First-principles data

Crystal & Space group & Case & Method & E$_{form}$ of the lowest-energy stoichiometric antisite pair [eV] \\
\hline
Hf3CdN & Pm-3m & - & DFT (r2SCAN) & 1.52 \\
FeGe2 & I4/mcm & - & DFT (r2SCAN) & 2.84 \\
Sn5Te6 & C2/m & elements: metals & DFT (r2SCAN) & 1.34 \\
A15 niobium-tin & - & elements: metals & DFT (LDA) & 0.52 \\